Simulation summary

gaseous Si2H3, name: disilenyl radical; binary-encounter-Bethe (BEB) theory on G0W0 levels//ωB97X-D3(BJ) (remark: not checked against measurements); total electron-impact ionization cross section at 70 eV 9.18 Å²; total electron-impact ionization cross section at 100 eV 8.24 Å²; total electron-impact ionization cross section at 200 eV 5.84 Å²; total electron-impact ionization cross section at 500 eV 3.14 Å²; total electron-impact ionization cross section at 1000 eV 1.83 Å²
GaSb in F-43m, interstitial F at the Ga core of the 30° Shockley partial, Burgers vector 1/6⟨112⟩, line along ⟨110⟩, glide plane (111), core structure: glide set, with its core atoms paired along the line, one defect per 17.3 Å of line; r2SCAN; distance from F to its nearest atom (in the bulk, charge -1) 2.02 Å; Löwdin charge of F (in the bulk, charge -1) -0.56 e
A-La$_2$O$_3$, complex of a substitutional F impurity at the O site and an O vacancy defect, minimum-energy configuration at every charge state; r2SCAN (remark: the spin is unsure; not checked against measurements); relaxation volume (charge -2, Fermi level at the valence band top) 7.7 Å³; relaxation volume (charge -2, Fermi level at the conduction band bottom) 7.1 Å³
hydrogen interstitial (H_i) in amorphous In-Si oxide with In:Si = 14:1, charge state +1, H forms a hydroxyl on an O with three In neighbours (2.21, 2.22, 2.26 Å), nearest other O 1.53 Å from H; r2SCAN (remark: a learned potential made the glass; this method's wavenumbers just missed their lab check); harmonic O-H stretch wavenumber 2541 cm-1; O-H bond length 1.026 Å; Bader charge of H 0.63 e
amorphous In-Ga-Zn-O (In:Ga:Zn = 3:2:1), Ga atom (bonded to 4 O at 1.85 to 1.91 Å), defect-free quenched configuration #6; r2SCAN with semicore states (remark: such values missed their lab check; a learned potential made the glass); quadrupole coupling C_Q of ⁷¹Ga 20.4 MHz
Ge(100)-(2×1) with one OH and one H coadsorbed on each dimer in a non-alternating arrangement along the row, O atom (in C5H2F6O2; bonded to C, and to Ge of the surface; accepting an H bond from O) of reacted hexafluoroacetylacetone (enol) (turned into C5H3F6O3 (with OH from the slab, on Ge)), adsorbed at an areal density of 0.78/nm²; r2SCAN ΔSCF on r2SCAN+rVV10 geometries (remark: its lab check passed, but had no case like this; other products may be lower); core-level O 1s binding energy (from the vacuum level of the adsorbate-free surface, calibrated to one measured line) 536.31 eV
interface model of monoclinic HfO$_2$(001) on a-SiO$_2$, Hf atom (bonded to 4 O at 1.95 to 2.24 Å and 1 Hf at 3.16 Å; 1.7 Å from the defect's centre; 1.0 Å into the monoclinic HfO2 from the interface) at an O vacancy (charge -1; spin moment 1 μB; 0.8 Å into the monoclinic HfO2 from the interface) in a stack; PBEsol ΔSCF on HSE06 geometries (remark: atoms' shifts narrowly missed their lab check; one small model of the interface; the frozen core made Hf's shifts 21% too large in test molecules); initial-state part of the Hf 4f shift (relative to the same atom without the defect) -0.44 eV
Ga1 In1 O4 Zn1 in R3m, substitutional P impurity at the In site, ordered approximant, net defect charge +2 e, 1×10²⁶ defects/m³, e-ph scattering omitted; PBEsol (partly with r2SCAN force constants) + T-matrix and Boltzmann transport (remark: the same calculation in r2SCAN missed its lab check on dopants that give free carriers; the real, disordered material conducts heat much less well); mean phonon-defect scattering rate from the mass change alone (3 THz) 11 ns⁻¹
amorphous In-Ga-Zn oxide (In:Ga:Zn = 1:2:1), O atom (of a hydroxyl; neighbours Ga at 1.90 Å (which has 4 O), In at 2.27 Å (6 O), In at 2.60 Å (6 O); H at 0.973 Å; 0.97 Å from the defect) at interstitial H (charge -1; as a hydroxyl; nearest metals Ga at 2.5 Å, In at 2.7 Å, In at 3.0 Å, Ga at 3.1 Å and Zn at 3.1 Å); HSE06 on r2SCAN geometries (remark: such values missed their lab check; a learned potential made the glass; it may ionize in a larger cell; metals trap two of the electrons, and in HSE06 such forms are almost never as stable as charge +1); quadrupole coupling C_Q of ¹⁷O -6.38 MHz; field-gradient asymmetry η 0.76
antipolar orthorhombic (Pbca) Hf0.5Zr0.5O2 with Lu on 6.25% of the cation sites and compensating vacancies on 1.56% of the O sites, clamped to the polar phase's (111) plane at -2% biaxial strain, in its own lowest orientation, one quasi-random Hf15Zr15Lu2O63 cell; HSE06 on r2SCAN+rVV10 geometries (remark: not checked against measurements); energy relative to the polar Pca21 film -8.9 meV per formula unit
bare θ-TaN(0001), ending in Ta, surface Ta atom (bonded to 3 N, and to N and Si of the adsorbate; 0.1 Å above the adsorbate-free surface's top heavy atom) beside reacted SiMe2(NMe2)2 (split into C4H12NSi (on Ta) and C2H6N (on Ta)), adsorbed at an areal density of 1.12/nm²; PBEsol ΔSCF on r2SCAN+rVV10 geometries (remark: its lab check passed, but had no case like this; the surface is metastable, as it has a lower form; other products may be lower); core-level Ta 4f7/2 binding-energy shift (relative to the substrate's own line) -0.55 eV
rearranged form of amorphous SiO2 with F, one impact of a neutral 15 eV Ar atom, incident along the normal, on a line that passes 0.56 Å from F 1.4 Å below the top and 0.92 Å from Si 2.3 Å below the top, slab at 0 K; r2SCAN molecular dynamics (remark: not checked against measurements; one trajectory, not a mean; a learned potential made the glass); number of the slab's bonds left broken (between the atoms that remain, after relaxing) 0.00; number of new bonds in the slab (between the atoms that remain, after relaxing) 0.00
Ru in P6$_3$/mmc, ordered substitutional alloy with In occupying 1/16 of the Ru sites, neutral Ru$_{15}$In supercell, space group P$\bar{6}$m2, uniaxial tension along [0001], all other stress components relaxed; PBEsol (remark: not checked against measurements; earlier instabilities weren't tested; the pure host has one before its peak); ideal tensile strength (first peak of the true stress) 32.7 GPa; engineering tensile strain at the peak stress 12.5 %; change in the ideal tensile strength from the pure host's -31.3 %
clean AlN(10$\bar{1}$0), C atom (bonded to H and 2 C, and to Al of the surface; C-C 1.41 to 1.48 Å, C-surface Al 2.31 Å) of adsorbed Pt(MeCp)Me3 (with a ligand detached from its metal), adsorbed at an areal density of 1.08/nm²; r2SCAN+rVV10 (remark: partly dissociated, with a bond stretched by over 18%); bond length C-H 1.10 Å; height above the adsorbate-free surface's top heavy atom 1.9 Å
second transition state in the aqueous cleavage of the Si-O bond of Si(OH)3-OAs(OH)2 (a cluster model of arsenic-doped oxide) by water (helped by NH3), 3 further explicit waters, etchant at 1 mol/L, associative path; at this point: Si-O breaks; ωB97M-V/SMD//B3LYP-D4; Si-O Wiberg bond order (bond to the leaving group) 0.30; intrinsic atomic orbital charge on the central Si 1.86 e; intrinsic atomic orbital charge on the leaving O -0.97 e
Si(OH)$_3$-SiH(SiH$_3$)$_2$ (Si cluster model), second transition state of Si-Si bond cleavage by F⁻ in aqueous solution, 3 further explicit waters, etchant at 1 mol/L, associative path; at this point: Si-Si breaks; B3LYP-D4/C-PCM; Si-Si distance (bond to the leaving group) 2.781 Å; magnitude of the imaginary frequency 76 cm-1
F_O in amorphous In-Ga oxide (In:Ga = 1:5), O site, d(Ga–O) = 1.85, 1.85, 1.89 Å in the defect-free cell; HISS (remark: a learned potential made the glass; not checked against measurements; one site in one model; includes a lasting rearrangement of the glass); Fermi level, counted upwards from the conduction band minimum, at which the ion takes two electrons and parts into a neutral O vacancy and a distant ion (charge +1) 0.06 eV
the aqueous equilibrium [Zr(H3SiO4)(OH)(H2O)6]²⁺ + H4SiO4 ⇌ [Zr(H3SiO4)2(H2O)6]²⁺ + H2O, ligand, in any protonation state: silicate; LC-ωPBE-D3(BJ)/SMD//B3LYP-D4 with no outer waters (remark: not checked against measurements, and ωB97M-V/SMD's mean absolute error on binding constants is 9.3 log units); log10 of the equilibrium constant at 25 °C 3.8
O1 Zn1, complex of a substitutional Cu impurity at the Zn site and a substitutional Mg impurity at the Zn site, charge +1, spin 1, about C1 symmetry, nucleus: Mg with 4 O at 1.95 to 1.97 Å, part of the defect, 3.29 Å from the atom with the most spin; r2SCAN on HSE06 geometries; quadrupole coupling eQVzz/h of ²⁵Mg 2.66 MHz; net spin on the atom (in its Voronoi cell) -0.001 electrons
amorphous ternary oxide containing gallium and zinc in a mole ratio of 5 to 1, Ga atom (neighbours O at 1.83, 1.84, 1.84 and 1.87 Å; nearest metal Ga at 2.86 Å; 2.46 Å from the defect) at an O vacancy (charge +2; the missing O was bonded to 3 Ga; nearest metals Ga at 2.2 Å, Ga at 2.4 Å, Ga at 2.5 Å, Ga at 2.5 Å and Ga at 2.8 Å); LAK ΔSCF on r2SCAN geometries (remark: not checked against measurements; a learned potential made the glass; includes a lasting rearrangement of the glass; without the cell's charged background, about 0.2 eV higher per unit of positive charge); core-level Ga 2p binding-energy shift (relative to its element's mean in the defect-free film) 0.55 eV
the gas-phase protolysis SiH3N(CH3)2 + CH3CH(CH3)OH → SiH3OCH(CH3)2 + HN(CH3)2; transition-state theory with Eckart tunneling on ωB97M-V//ωB97X-D3(BJ) (remark: this method missed its lab check on rates); log10 of the rate constant in cm³ molecule⁻¹ s⁻¹ (100 °C, high-pressure limit) -23.1; log10 of the rate constant in cm³ molecule⁻¹ s⁻¹ (200 °C, high-pressure limit) -21.6; log10 of the rate constant in cm³ molecule⁻¹ s⁻¹ (300 °C, high-pressure limit) -20.6; log10 of the rate constant in cm³ molecule⁻¹ s⁻¹ (400 °C, high-pressure limit) -19.9
individual vanadium atom adsorbed on Si(111) whose outermost atoms are each terminated by one chlorine atom; rev-vdW-DF2 (remark: the same calculation in r2SCAN+rVV10 missed its lab check on barriers; the adatom is metastable, as it's lower once it enters or rearranges the surface; it may sink or react before it hops); hopping diffusion barrier in the easiest direction 0.412 eV
monolayer SnSSe on monolayer HfSe$_2$, Se-Sn-S from the bottom, in the stacking halfway between AbC AbC and AbC BcA, anion positions in capital letters, lowest plane first, strained to remove the lattice mismatch; rev-vdW-DF2 (remark: not checked against measurements; sensitive to the choice of valence shells); energy relative to AbC AbC stacking 23.12 meV per unit cell; interlayer spacing between the facing atomic planes 3.175 Å
the aqueous cleavage of the Al-P bond of Al(OH)2(H2O)-PH2 (a cluster model of AlP) by H3PO4, 3 further explicit waters, etchant at 1 mol/L, a path on which the metal first binds the new group; ωB97M-V/C-PCM//B3LYP-D4 (remark: this method missed its lab check; includes the metal's uptake of water; the metal may hold too few waters); Gibbs energy of the reactant complex relative to the separated reactants (25 °C) -18.3 kJ/mol; Gibbs energy of the first intermediate relative to the separated reactants (with the bond whole and a new group other than water on the metal, 25 °C) 1.1 kJ/mol; Gibbs energy of the second intermediate relative to the separated reactants (with the bond whole and a new group other than water on the metal, 25 °C) -52.8 kJ/mol; Gibbs energy of the third transition state relative to the separated reactants (H transfer, 25 °C) -18.3 kJ/mol; Gibbs energy of the third intermediate relative to the separated reactants (with the bond whole and a new group other than water on the metal, 25 °C) -104.8 kJ/mol; Gibbs energy of the product complex relative to the separated reactants (25 °C) -121.0 kJ/mol
gaseous SiH2(nPr), name: dihydrido(propyl)silicon; G0W0@ωB97X-D3(BJ)//ωB97X-D3(BJ) (remark: not checked against measurements); binding energy of occupied level 7 (counted from the highest, with levels of like energy grouped) 12.5 eV; binding energy of occupied level 8 (counted from the highest, with levels of like energy grouped) 13.7 eV; binding energy of occupied level 9 (counted from the highest, with levels of like energy grouped) 14.0 eV; binding energy of occupied level 10 (counted from the highest, with levels of like energy grouped) 14.8 eV; binding energy of occupied level 11 (counted from the highest, with levels of like energy grouped) 16.1 eV; binding energy of occupied level 12 (counted from the highest, with levels of like energy grouped) 16.7 eV
vacant Si site near the interface between a SiO$_2$ overlayer and Si$_{0.75}$Ge$_{0.25}$(001) constrained to the in-plane lattice of Si, at a depth of 3.5 Å in the Si$_{0.75}$Ge$_{0.25}$ from interface 1, with 1 Ge + 3 Si as nearest neighbors; TASK (remark: one site in one model; one charge is only metastable; the defect moves or rebonds away from this site; a nearby site is lower; a lower state of another sort isn't counted; the same calculation in HSE06 missed its lab check); transition level above valence band of Si0.75Ge0.25 (+2/+1) -0.08 eV
the aqueous cleavage of the Al-As bond of AlCl2(H2O)-AsH2 (a cluster model of AlAs) by HF, 3 further explicit waters, etchant at 1 mol/L, direct path with no adduct; ωB97M-V/SMD//B3LYP-D4 (remark: this method missed its lab check; includes the metal's uptake of water; the metal may hold too few waters); Gibbs energy of the reactant complex relative to the separated reactants (25 °C) 0.3 kJ/mol; Gibbs energy of the first transition state relative to the separated reactants (H transfer, 25 °C) 17.8 kJ/mol; Gibbs energy of the intermediate relative to the separated reactants (with the bond whole and no new group other than water on the metal, 25 °C) -62.8 kJ/mol; Gibbs energy of the second transition state relative to the separated reactants (Al-F forms, Al-As breaks and 2 H transfers, 25 °C) 4.4 kJ/mol; Gibbs energy of the product complex relative to the separated reactants (25 °C) -111.7 kJ/mol
As lattice diffusion in face-centred cubic Rh; r2SCAN (remark: this method missed its lab check); activation energy including any defect formation 2.74 eV
H-precovered InN(0001), reaction site excepted, reaction Ga(CH3)3(g) + NH2* → NH(Ga(CH3)2)* + CH4(g) (exchange with a surface group; the two bonds swap partners) at a surface In atom, H on 3 of every 4 surface atoms, including a neighbouring In, 1.30 nm² slab cell; HSE06-D3(BJ)//r2SCAN+rVV10 (remark: not checked against measurements; other bonds change too; the surface rearranged as it relaxed); activation barrier (from the start of the path) 2.13 eV; transition-state energy (relative to the separated reactants) 0.38 eV; reverse barrier (from the adsorbed products) 1.37 eV
perovskite-type CaTiO$_3$ in which zinc replaces 1 of the calcium atoms in 8 formula units, relaxed cell with no stress, space-group Pm; r2SCAN+rVV10 (remark: not checked against measurements); mean bond length of Ca 2.448 Å; shortest bond of Ca 2.286 Å; effective coordination number of Ca 7.6; largest displacement of Ca from its ideal site 0.36 Å; mean bond length of Zn 1.992 Å; shortest bond of Zn 1.931 Å
monoclinic Ga$_2$O$_3$, complex of a substitutional N impurity at the O site and a substitutional Zn impurity at the Ga site, charge +2, spin 1, on the Ga site with 4 O at a mean 1.84 Å and the O site with 3 Ga at a mean 1.91 Å, about C1 symmetry, nucleus: Ga with 4 O at 1.78 to 2.05 Å, 2.77 Å from the atom with the most spin; HSE06 (remark: the ground state is unsure); quadrupole coupling eQVzz/h of ⁶⁹Ga 70.9 MHz; field-gradient asymmetry η 0.21; net spin on the atom (in its Voronoi cell) 0.019 electrons; net s spin on the atom (in its PAW sphere) 0.004 electrons; net p spin on the atom (in its PAW sphere) 0.014 electrons; net d spin on the atom (in its PAW sphere) 0.005 electrons
Ru1 Ti1 in Pm$\bar{3}$m, Li diffusing by the vacancy mechanism, replacing titanium, with a titanium-site vacancy as its partner; optB86b-vdW on r2SCAN geometries (remark: not checked against measurements; an upper bound; activation energies built on it missed their lab check); migration barrier (in all three dimensions) 2.61 eV; top of the highest hop in which the guest moves (above the lowest guest-vacancy pair) 1.51 eV